DFT results

We ran r2SCAN+SOC + Boltzmann transport with a constant mean free path on face-centered cubic elemental barium (r2SCAN-optimized geometry) (remark: not checked against measurements; the lattice has imaginary phonons at 295 K in one or more functionals) and found that its relative resistivity change in a transverse magnetic field (orbital effect, averaged over three axes, B times mean free path of 100 T nm) is 3.7 %, its relative resistivity change in a transverse magnetic field (orbital effect, averaged over three axes, B times mean free path of 1000 T nm) is 140 %, its longitudinal orbital MR (three-axis average, field × mean free path = 100 T nm) is 3.6 % and its longitudinal orbital MR (three-axis average, field × mean free path = 1000 T nm) is 87 %.

When HF adsorbed on fluorinated anatase TiO2(001), with 4.7 terminal F per nm² (associative (non-dissociative) adsorption at 0.78 nm⁻²) is calculated with RPBE-D3//r2SCAN+rVV10 (remark: not checked against measurements; the real surface's reconstruction is left out), the binding energy to the surface (negative if bound) is -0.21 eV.

When an O atom (bonded to 2 In and 2 Zn; 3.06 Å from the defect) at an O vacancy (charge +2; the missing O was bonded to 1 In and 3 Zn; nearest metals In at 1.6 Å, Zn at 2.5 Å, Zn at 2.5 Å, Zn at 2.7 Å and Ga at 3.0 Å) in amorphous In-Ga-Zn-O (In:Ga:Zn = 1:1:4) is calculated with LAK on r2SCAN geometries (remark: such values missed their lab check; a learned potential made the glass), the nuclear quadrupole coupling constant C_Q of ¹⁷O is -2.67 MHz.

We ran r2SCAN on HSE06 geometries on Zn on Si's site next to interstitial Cu in diamond cubic Si (Fd-3m) (charge 0, spin 1/2, about Cs symmetry, nucleus: Cu with 1 Zn at 2.32 Å and 7 Si at 2.52 to 2.89 Å, part of the defect, 2.53 Å from the atom with the most spin) (remark: transition-metal guests' couplings missed their lab check; much of the isotropic part may be the PAW potential's error; the orbital term is left out, and may be large) and found that its copper-63 isotropic hyperfine parameter is -74.2 MHz.

We ran r2SCAN meta-GGA on a Ga atom (bonded to 4 O; to 5 O without the defect; 2.92 Å from the defect) at an O vacancy holding one H (charge -1; as H on metal; the missing O was bonded to 1 Ga and 3 Zn; nearest metals Zn at 1.8 Å, Zn at 1.9 Å, Zn at 2.0 Å, Ga at 3.0 Å and In at 3.3 Å) in a-InGaZnO₄ (remark: not checked against measurements; a learned potential made the glass; it may ionize in a larger cell; metals trap two of the electrons, and in HSE06 such forms are almost never as stable as charge +1; without the cell's charged background, about 0.2 eV higher per unit of positive charge; with the core hole its sign may differ) and found that its initial-state Ga 1s core-level binding energy shift relative to the Ga average in the defect-free film is 0.00 eV and its initial-state gallium 1s core-electron binding energy minus that of the same atom without the defect is -0.10 eV.

We ran r2SCAN on HSE06 geometries on substitutional Y on the Hf site in baddeleyite-type hafnium dioxide (charge 0, spin 1/2, about C1 symmetry, nucleus: Hf with 7 O at 2.04 to 2.22 Å, 2.14 Å from the atom with the most spin, mean of 2 alike) (remark: a lower, rearranged state exists; the isotropic part lacks core polarization) and found that its isotropic component of the ¹⁷⁷Hf hyperfine tensor is -16.5 MHz and its dipolar ¹⁷⁷Hf hyperfine coupling constant T (A∥ = a_iso + 2T) is -0.58 MHz.

We ran HSE06 hybrid DFT on C on O's site next to interstitial Cu in alpha-quartz SiO2 (P3221) (charge +1, spin 1, about C1 symmetry, nucleus: O with 2 Si at 1.64 to 1.68 Å and 1 Cu at 2.05 Å, 2.6 Å from the atom with the most spin) (remark: the ground state is unsure; the sign means little, as η is near 1) and found that its quadrupolar coupling constant χ of oxygen-17 is 4.33 MHz and its electric field gradient asymmetry parameter is 0.92.

When a single N-for-O substitution in an amorphous oxide with cation composition In:Ga:Zn = 1:3:2 (O site with initial bond lengths O–Ga 1.86, 1.87, 2.19 Å and O–In 2.30 Å, Fermi level at the CBM, chemical potentials from ½N₂ and ½O₂) is calculated with HSE06 hybrid DFT (remark: a learned potential made the glass; not checked against measurements, and a related check on crystals missed; one site in one model), the E_f (q = -1) is 3.56 eV.

When the gas-phase dissociation Ti(NH2)(NMe2) → Ti(NH2) + NMe2 is calculated with PBE0-D3(BJ)//ωB97X-D3(BJ) (remark: not checked against measurements; a structure keeps a stray imaginary mode), the ΔE_diss(0 K) is 3.43 eV.

We ran transition-state theory on ωB97M(2)//PBE0-D3(BJ) on the gas-phase reaction BH2(CF3) → BH + CHF3 (remark: not checked against measurements) and found that its log10 of the first-order rate coefficient at the high-pressure limit, in s⁻¹, at 200 °C is -32.3, its log10 of the first-order rate coefficient at the high-pressure limit, in s⁻¹, at 300 °C is -24.3 and its log10 of the first-order rate coefficient at the high-pressure limit, in s⁻¹, at 400 °C is -18.6.

When an isolated 0.62 nm thick (111) slab of cubic copper (Fm-3m) (3-atomic-layer slab, ordered Cl adsorption on the top side at a coverage of 9 × 10¹⁴ atoms/cm²) is calculated with r2SCAN meta-GGA (remark: this method missed its lab check on elements' work functions), the mean work function φ (upper and lower surfaces) is 5.04 eV.

When an As interstitial in ferroelectric lithium metatantalate (R3c) is calculated with HSE06 hybrid DFT (remark: a lower state may be missing; an unsure finite-size correction; the host's gap is unsure; the guest may have taken a host atom's site; this method missed its lab check), the charge-state transition level (5+/3+) referenced to the VBM is 2.75 eV and the charge-state transition level (5+/3+) under the CBM is 2.74 eV.

We ran r2SCAN+rVV10 on an O₂Si≡Si• centre near the SiO₂/Si(001) interface, model 2 (0.9 Å into the amorphous SiO2 from interface 1, total charge 0, reaction: Si• + HF → Si-F + H) (remark: one path at one site in one model; a route with other bond changes is lower; the released atom ends up bonded, not free; an end point may not be fully relaxed; more than one step, with one saddle converged; not checked against measurements) and found that its ETS − E(DB⁰) − E(HF, gas) is 0.48 eV.

When the dissociation of GeHF⁻ into GeH⁻ and F in the gas phase is calculated with ωB97M-V//ωB97X-D3(BJ) (remark: not checked against measurements), the 0 K dissociation energy is 5.11 eV.

When the reaction Ti(N(CH3)2)(Cp)* → Ti(N(CH3)2)* + (Cp)* on Al-terminated γ-TiAl(110) is calculated with optB88-vdW//rev-vdW-DF2 (remark: this method puts whole depositions too far uphill), the energy change of the surface reaction, each species adsorbed on its own is 1.64 eV.

When the reaction [C2H3O2]* + AlMe2(OiPr) → Me* + [C2H3O2]AlMe(OiPr)* (AlMe2(OiPr) = isopropoxodimethylaluminium) at a full inhibitor layer of acetic acid (bound by AcOH → C2H3O2* + ½ H2; 7.4 per nm²), less one molecule per cell, on bare W(110) slab (10 Pa gas pressure, 1.48 nm² cell) is calculated with transition-state theory on rev-vdW-DF2//r2SCAN+rVV10 (remark: not checked against measurements; the product can fall back, so it assumes a further step that takes 1 s; with estimated vibrations), the log10 of the site-normalised net rate (s⁻¹) at 150 °C, parallel reactions not considered is -30.2, the log10 of the site-normalised net rate (s⁻¹) at 250 °C, parallel reactions not considered is -27.5 and the log10 of the site-normalised net rate (s⁻¹) at 350 °C, parallel reactions not considered is -25.6.

When anion dissociation (Ir(O)H⁻ → IrH + O⁻, gas phase) is calculated with ωB97M-V//ωB97X-D3(BJ) (remark: not checked against measurements), the 0 K dissociation energy is 5.09 eV.

We ran harmonic transition-state theory on optB88-vdW//rev-vdW-DF2 on surface decomposition of SiBrI₂* to SiI₂* + Br* on the Si termination of tetragonal-phase MoSi₂(112) (remark: the same calculation in rev-vdW-DF2 missed its lab check on barriers; a pose with a barely broken bond is lower; the surface itself rearranges) and found that its log10 of the backward rate constant in site⁻¹ s⁻¹ at 300 °C and unit coverages is 4.7.

We ran ωB97M-V/SMD//B3LYP-D4 on the second intermediate in the aqueous cleavage of the Si-Si bond of SiH2(OH)-SiF3 (a cluster model of silicon) by water (3 further explicit waters, in pure water, associative path; at this point: adduct) and found that its Wiberg bond order (WBO) of the silicon–silicon bond to the leaving group is 0.66, its partial charge on the central Si from IAO population analysis is 1.04 e and its IAO partial charge of the leaving silicon atom is 1.37 e.

We ran transition-state theory on r2SCAN+rVV10 on one NO molecule in hydrogen-free a-SiOC containing 9 at.% carbon (Si₄₂C₁₀O₆₄ cell) (at the bottleneck of one simulation cell, within a ring of 9 Si and 9 O, centered 2.42 Å from the nearest atom of the unperturbed glass, shortest contact N···O 2.52 Å) (remark: not checked against measurements; the glass is a bond-switching model; the search can miss sites where the gas takes an electron or reacts; uncertain by an order of magnitude or more; a real film may be far more permeable) and found that its log10 of that cell's dilute-gas permeability in mol/(m s Pa) at 25 °C is -17.4, its log10 of that cell's dilute-gas permeability in mol/(m s Pa) at 200 °C is -16.6, its log10 of that cell's dilute-gas permeability in mol/(m s Pa) at 400 °C is -16.1 and its log10 of that cell's dilute-gas permeability in mol/(m s Pa) at 900 °C is -15.5.

When a slab model of the orthorhombic Pca21 Hf₀.₅Zr₀.₅O₂ (001) surface (free-standing, 2 cation layers) (c-axis polarization, plane-by-plane Hf/Zr alternation, 1 extra F⁻ on the + surface and as many F in place of O on the − surface per 26 Å² cell) is calculated with r2SCAN+rVV10 (remark: not checked against measurements; it may have no barrier to the lower form; only metastable; the k-mesh can miss a band edge), the ionization potential of the positively poled surface is 7.64 eV, the IP on the negative side of the polarization is 7.61 eV, the electron affinity (positive polarization face) is 3.44 eV, the electron affinity of the negative polar surface is 3.41 eV and the theoretical VBM–CBM gap (counting any surface states) is 4.20 eV.

When cubic Ir-Sn compound IrSn₂ (Fm-3m) (r2SCAN-optimized geometry) is calculated with DFT (PBEsol), the specific Sharvin conductance, (001) plane is 0.646 ×10¹⁵ S/m², the specific Sharvin conductance, (110) plane is 0.642 ×10¹⁵ S/m² and the specific Sharvin conductance, (111) plane is 0.659 ×10¹⁵ S/m².

We ran PBEsol ΔSCF on r2SCAN+rVV10 geometries on a C atom (bonded to 3 H and S) of gaseous methanesulfonic acid (MeSO3H) (isolated gas-phase molecule) and found that its C 1s XPS binding energy on the vacuum scale with single-line experimental calibration is 292.10 eV and its C 1s binding energy shift relative to C bonded to 4 H in gas-phase CH₄ is 1.26 eV.

When e + TeOCl → Cl + TeO+ + 2e (dissociative ionization, gas phase) is calculated with r2SCAN-D4//ωB97X-D3(BJ) (remark: not checked against measurements), the thermochemical reaction threshold ΔE(0 K) is 12.08 eV.

When gaseous IrH2F (name: fluorodihydridoiridium) is calculated with PBE0-D3(BJ)//ωB97X-D3(BJ) (remark: not checked against measurements), the vertical ionization potential is 9.54 eV, the adiabatic ionization potential is 9.42 eV, the electron affinity at the fixed neutral geometry is 1.01 eV, the EA_ad is 2.26 eV and the vertical detachment energy of the anion is 2.46 eV.

We ran LAK on r2SCAN geometries on an O atom (neighbours In at 2.09 Å (which has 4 O), In at 2.11 Å (5 O), Zn at 2.16 Å (4 O), In at 2.25 Å (6 O); 3.73 Å from the defect) at an O vacancy holding one H (charge 0; as H on metal; the missing O was bonded to 1 In and 2 Zn; nearest metals Zn at 1.8 Å, Zn at 1.8 Å, In at 2.6 Å, Ga at 3.3 Å and Ga at 3.7 Å) in amorphous In-Ga-Zn-O (In:Ga:Zn = 1:2:1) (remark: not checked against measurements; a learned potential made the glass; this form is never the stable one in HSE06) and found that its Fermi contact coupling A_iso of ¹⁷O is -59.6 MHz, its principal ¹⁷O hyperfine coupling constant of smallest magnitude is -47.4 MHz, its ¹⁷O hyperfine tensor eigenvalue of second-largest magnitude is -47.7 MHz and its oxygen-17 principal hyperfine parameter A of largest magnitude is -83.6 MHz.

We ran unimolecular rate theory on ωB97M(2)//PBE0-D3(BJ) on gaseous Ni(CO)4 (at 10 Pa with 100 Pa N₂ as the bath gas) (remark: the same calculation in ωB97M-V missed its lab check on main-group rates) and found that its log10 of the upper-bound overall first-order rate of one-step unimolecular decomposition in s⁻¹ at 100 °C is -3.8, its log10 of the upper-bound overall first-order rate of one-step unimolecular decomposition in s⁻¹ at 200 °C is 0.3, its log10 of the upper-bound overall first-order rate of one-step unimolecular decomposition in s⁻¹ at 300 °C is 2.6, its log10 of the upper-bound overall first-order rate of one-step unimolecular decomposition in s⁻¹ at 400 °C is 3.9 and its minimum possible temperature for the overall single-step unimolecular decomposition rate to reach 0.01 s⁻¹ is 135 °C.

When a single interstitial Rh atom in a-Si₃N₄ (in charge state +1, mean value across supercells) is calculated with PBEsol on r2SCAN geometries (remark: not checked against measurements; a learned potential made the glass; the guest binds to a flaw of the glass in some cells; a lower path may be missing), the migration barrier over 10 Å from the lowest-energy site is 3.54 eV.

When FeB-type titanium monoboride (crystal structure from r²SCAN, cell edges b, c, a in order of increasing length) is calculated with PBEsol + Boltzmann transport with a constant mean free path (remark: the same calculation in r2SCAN missed its lab check; so anisotropic that a polycrystal's value can lie far from the mean), the low-field Hall coefficient R0 for H ∥ a at T = 295 K is 0.268 ×10⁻¹⁰ m³/C, the normal Hall coefficient at 295 K (low field along b, negative for n-type conduction) is 1.92 ×10⁻¹⁰ m³/C, the ordinary Hall resistivity per unit field ρH/B at 295 K for weak B along c (negative for electron-like conduction) is 0.417 ×10⁻¹⁰ m³/C and the ordinary Hall coefficient R0 in the weak-field limit at 295 K, averaged over directions (negative for electron-like carriers) is 0.870 ×10⁻¹⁰ m³/C.

We ran r2SCAN+rVV10 on a bilayer of MoSSe (Se-Mo-S from the bottom) on WSe2 in AbA AbA stacking (atomic planes listed from the bottom, A/B/C for anions, layers strained to share one in-plane unit cell) (remark: not checked against measurements) and found that its energy relative to AbA BcB stacking is 67.03 meV per unit cell, its interlayer distance between facing atomic planes is 3.876 Å and its electrostatic potential jump from the vacuum below to the vacuum above is -740.0 mV.

We ran PBE0-D3(BJ)//ωB97X-D3(BJ) on the gas-phase dissociative electron attachment e⁻ + SiF3(dmae) → SiF2(dmae)⁻ (rearranged) + F (dmae: 2-dimethylaminoethoxo) (remark: not checked against measurements) and found that its thermochemical reaction threshold ΔE(0 K) is 5.03 eV.

When an O atom (neighbours Ga at 1.87 Å (which has 4 O), Zn at 2.04 Å (4 O), In at 2.19 Å (6 O), In at 2.23 Å (6 O); 2.38 Å from the defect) at interstitial H (charge -1; as H on metal; nearest metals In at 1.8 Å, Zn at 1.8 Å, Ga at 2.8 Å, In at 2.9 Å and Zn at 3.0 Å) in amorphous In-Ga-Zn-O (In:Ga:Zn = 4:2:3) is calculated with r2SCAN meta-GGA (remark: such values missed their lab check; a learned potential made the glass; usually not the lowest form at this charge), the nuclear quadrupole coupling constant C_Q of ¹⁷O is -1.75 MHz and the quadrupolar asymmetry parameter ηQ is 0.45.